DFT results

compound; symmetry; system; theory; remark; result
Mo(110) precovered with 0.5 ML O in threefold hollow sites (2×1), with 3.6 F/nm² then adsorbed; -; surface unit cell of 1.12 nm²; r²SCAN+rVV10; -; "mean Bader charge (added F bonded to 3 Mo) -0.71 e; mean F-Mo bond length (added F bonded to 3 Mo) 2.230 Å"
alpha-quartz SiO2; P3221; interstitial Fe, net spin 3 μB at charge +1 and 4 μB at charge 0, in a metastable form at charge +1; r²SCAN; "the spin is unsure; one vibration describes it poorly; such values missed their lab check"; "Huang Rhys factor (charge +1, from the geometry of charge 0) 71; effective phonon energy (charge +1, along the +1/0 configuration coordinate) 41 meV; effective phonon energy (charge 0, along the +1/0 configuration coordinate) 21 meV; emission width at 0 K (hole capture at charge 0) 0.53 eV"
an antiparallel bilayer of SnS2 on HfS2 in AbC AcB stacking; -; sites lettered from the bottom, anions in capitals, strained to a common lattice; LDA; not checked against measurements; calculated band gap 1.1 eV
thermal ALD of Ir on Ir(111) from Ir(cod)Cp, then HI, then H2; -; doses: 10 Pa for 2 s then 100 Pa for 10 s then 100 Pa for 10 s, with 5 s purges, cod: 1,5-cyclooctadiene; a mean-field microkinetic model on rev-vdW-DF2 (worse than guessing on published processes); "this model missed its lab check; the model has no sink for the precursor's carbon, so any that stays limits growth; no growth of Ir; that may be false, as this functional puts deposition too far uphill"; "net Ir growth per cycle (100 °C) 0.00 atoms/nm²; net Ir growth per cycle (200 °C) 0.00 atoms/nm²"
the reaction AlH(N(CH3)2)2* → Al(N(CH3)2)2* + H* on Al-terminated RuAl(100); -; -; optB88-vdW//rev-vdW-DF2; the same calculation in rev-vdW-DF2 missed its lab check; "activation barrier from the adsorbed reactant 1.22 eV; energy of the transition state relative to the gas-phase reactant -2.13 eV"
(312) twin boundary in rutile SnO2; -; -; GGA-PBEsol; "not checked against measurements; a lower structure may exist; may depend on the cell's size"; grain boundary energy 1.769 J/m²
W native oxide, modeled as a-WO3 with 4.1 OH/nm²; -; reaction MoOCl4 → MoOCl3* + Cl*, 1.46 nm² surface unit cell; optB88-vdW//r²SCAN+rVV10; "not checked against measurements; one patch of a glass that a learned potential made"; reaction energy (from the separated reactants to the adsorbed products) -1.20 eV
W(CO)6 on unpassivated Cu2O(111); -; associative (non-dissociative) adsorption at 0.81 nm⁻²; r²SCAN+rVV10; "the surface is metastable, as it has a lower form; a bond of the surface opens"; "shortest bond from adsorbate W to surface Cu 2.60 Å; shortest bond from adsorbate C to surface Cu 1.97 Å; shortest bond from adsorbate O to surface Cu 1.88 Å; shortest bond from adsorbate C to surface O 1.33 Å; largest change in W-C bond length on adsorption 0.290 Å; largest change in C-O bond length on adsorption 0.136 Å"
ZrO2 (Pca2₁) doped with Te at 3.12% of the cation sublattice; -; zero stress, single Zr31TeO64 SQS, homogeneous polarization switching via the tetragonal phase; LDA; "the same calculation in r2SCAN+rVV10 missed its lab check; real films switch at far lower fields"; "intrinsic coercive field from the path's steepest slope (forward) 13.2 MV/cm; intrinsic coercive field from the path's steepest slope (backward) 13.0 MV/cm"
(0001) face of ruthenium with 25% of its hcp hollows filled by oxygen in a 2×2 superstructure; -; Cl atom (bonded to Si, and to Ru of the surface) of intact adsorbed SiH3Cl, surface coverage 0.99 nm⁻²; r²SCAN+rVV10; at best metastable, as a reacted form is lower; "bond length Cl-Si 2.11 Å; bond length Cl-Ru (to the surface) 2.57 Å; height above the adsorbate-free surface's top heavy atom 1.4 Å"
gas-phase reaction SiH3(Me-amd) → SiH2(Me-amd) + H; -; Me-amd: N,N'-dimethylacetamidinato; a collision-limit estimate on PBE0-D3(BJ); not checked against measurements; "log10 of an upper bound on the high-pressure rate constant in s⁻¹ (200 °C) -22.3; log10 of an upper bound on the high-pressure rate constant in s⁻¹ (300 °C) -15.4; log10 of an upper bound on the high-pressure rate constant in s⁻¹ (400 °C) -10.5"
amorphous InGaZnO4 generated with a cooling rate of 270 K/ps; -; Ga atom (bonded to 4 O at 1.80 to 1.94 Å), pristine, quenched model 3; HSE06 on r²SCAN geometries; "such values missed their lab check; a learned potential made the glass"; quadrupole coupling C_Q of ⁷¹Ga 21.6 MHz
m-HfO2; -; point defect Ru_i, in the most stable geometry along its diffusion pathway; HSE; not checked against measurements; "relaxation volume (charge +1, Fermi level at the valence band top) 8.8 Å³; relaxation volume (charge +1, Fermi level at the conduction band bottom) 8.9 Å³"
gas-phase proton-transfer reaction SiH(CH3)3 + N2H4 → Si(CH3)3(NHNH2) + H2; -; -; transition-state theory with Eckart tunneling on PW6B95-D3(BJ)//ωB97X-D3(BJ); the same calculation in ωB97M-V missed its lab check on rates; "log10 of the rate constant in cm³ molecule⁻¹ s⁻¹ (100 °C, high-pressure limit) -37.4; log10 of the rate constant in cm³ molecule⁻¹ s⁻¹ (200 °C, high-pressure limit) -32.5; log10 of the rate constant in cm³ molecule⁻¹ s⁻¹ (300 °C, high-pressure limit) -29.3; log10 of the rate constant in cm³ molecule⁻¹ s⁻¹ (400 °C, high-pressure limit) -27.0"
the aqueous oxidation of the Si-Si bond of SiH(SiH3)(OH)-SiH3 (a cluster model of silicon) by H2O2; -; 3 further explicit waters, etchant at 1 mol/L, one-step oxidation; DLPNO-CCSD(T)/CBS//B3LYP-D4 plus ωB97M-V/SMD solvation; this method missed its lab check; "Gibbs energy of the reactant complex relative to the separated reactants (25 °C) 27.9 kJ/mol; Gibbs energy of the transition state relative to the separated reactants (2 Si-O bonds form, Si-Si breaks, O-O breaks and 2 H transfers, 25 °C) 106.5 kJ/mol; Gibbs energy of the product complex relative to the separated reactants (25 °C) -515.0 kJ/mol"
gaseous GeF2; -; name: difluorogermylene; binary-encounter-Bethe (BEB) theory on Hartree-Fock orbitals with an ωB97M-V threshold; not checked against measurements; electron energy at the peak of the ionization cross section 98 eV
the aqueous cleavage of the Ti-N bond of Ti(OH)3-NHTi(OH)3 (a cluster model of the oxidised surface of a nitride of Ti) by HO2⁻ (keeping its O-O bond); -; 3 further explicit waters, etchant at 1 mol/L, a path on which the metal first binds the new group; B3LYP-D4/C-PCM; "this method missed its lab check; a lower path may exist; the metal has fewer neighbors than in many solids, so may react far more easily than its film; the metal may hold too few waters; ωB97M-V's barriers on metals are below measured ones; forms with a further bridge, which can be much lower, were left out"; Gibbs energy rise at 25 °C (between the two points that set ωB97M-V's barrier) 28.2 kJ/mol
Ta; Im-3m, cubic; Al replacing Ta at the peak of the γ-surface path for a 1/2[1-11] displacement on (110); r²SCAN; -; "Bader charge of Al (on the site nearest the fault plane) 0.00 e; distance from Al to its nearest atom (on the site nearest the fault plane) 2.821 Å; Bader charge of Al (far from the fault) -0.07 e; distance from Al to its nearest atom (far from the fault) 2.882 Å; relaxation volume (far from the fault) -2.0 Å³"
stepped Si(001)-2x1:H surface, SB steps, no rebonding at the edge; -; "reaction PH3(g) + H* → PH2* + H2(g) (exchange with a surface group; the two bonds swap partners) at a surface Si atom at a step's edge, surface cell area 4.73 nm²"; RPBE//r²SCAN+rVV10; not checked against measurements; "adsorption energy before reaction (negative if bound) 0.12 eV; reaction energy (from the separated reactants to the separated products) 0.29 eV; reaction energy (from the separated reactants to the adsorbed products, before desorption) 0.38 eV; desorption energy of the gaseous product -0.09 eV"
monoclinic (P21/c) HfO2 with Zr on 25% of the cation sites, with the dopants filling adjacent cation planes in turn, normal to the polar phase's a axis; -; stress-free, Hf24Zr8O64 cell; GGA-PBEsol; not checked against measurements; mean optical permittivity 5.04
amorphous phase of In-Ga-Zn-O with 1:1:2 cation stoichiometry; -; "O atom (neighbours Ga at 1.85 Å (which has 4 O), In at 2.08 Å (5 O), In at 2.19 Å (4 O); 3.57 Å from the defect) at an O vacancy (charge 0; the missing O was bonded to 1 In, 1 Ga and 2 Zn; nearest metals Zn at 1.6 Å, In at 1.9 Å, Zn at 2.3 Å, Ga at 2.5 Å and Zn at 3.2 Å), convolved with a 1 eV broadening function, energies calibrated on the observed peak of ZnO"; r²SCAN with a full core hole; "not checked against measurements; a learned potential made the glass; it may ionize in a larger cell; includes a lasting rearrangement of the glass"; "peak cross-section of the O K-edge absorption (1st of 3 peaks) 1.12 Mb; peak cross-section of the O K-edge absorption (2nd of 3 peaks) 0.86 Mb; peak cross-section of the O K-edge absorption (3rd of 3 peaks) 0.36 Mb"
hydroxylated monoclinic ZrO2(-111), with 4.5 bridging OH per nm²; -; "surface O atom (bonded to 2 H and Zr; donating an H bond to O; 0.9 Å above the adsorbate-free surface's top heavy atom) beside reacted hexafluoroacetylacetone (enol) (split into C5HF6O2 (on Zr) and H (on O)), coverage 0.75 per nm²"; PBEsol ΔSCF on r²SCAN+rVV10 geometries; "its lab check passed, but had no case like this; other products may be lower"; "core-level O 1s binding energy (from the vacuum level of the adsorbate-free surface, calibrated to one measured line) 538.69 eV; core-level O 1s binding-energy shift (relative to the substrate's own line) 3.86 eV"
amorphous InGaO_x (In/Ga = 1/1); -; "O atom (of a hydroxyl; neighbours Ga at 1.94 Å (which has 5 O), In at 2.18 Å (6 O), In at 2.54 Å (6 O); H at 1.022 Å; 1.02 Å from the defect) at interstitial H (charge +1; as a hydroxyl; nearest metals Ga at 2.4 Å, Ga at 2.5 Å, In at 2.5 Å, In at 2.6 Å and Ga at 3.1 Å), convolved with a 1 eV broadening function, energies calibrated on the observed peak of ZnO"; r²SCAN with half a core hole; "such values missed their lab check; a learned potential made the glass"; "onset of the O K-edge absorption (where the cross-section reaches 0.25 Mb) 533.54 eV; centroid of the O K-edge absorption (over 528 to 548 eV) 540.40 eV; peak energy of the O K-edge absorption (1st of 2 peaks) 535.5 eV; peak energy of the O K-edge absorption (2nd of 2 peaks) 541.1 eV"
reaction AlH(N(CH3)3)* → Al(N(CH3)3)* + H* on Al-terminated Al3Ta(110); -; -; harmonic transition-state theory on rev-vdW-DF2; "this method missed its lab check on barriers; the saddle has no imaginary mode on a rigid slab"; "log10 of the forward rate constant in s⁻¹ (200 °C) 8.0; log10 of the forward rate constant in s⁻¹ (300 °C) 8.9; log10 of the forward rate constant in s⁻¹ (400 °C) 9.5; log10 of the backward rate constant in s⁻¹ (300 °C, per site at unit coverages) 11.8"